{"compound": "BiCoO3", "space_group": "Pnma", "method": "r²SCAN", "avg. spin mag. moment per Co (own + induced) [μ_B]": 3.67}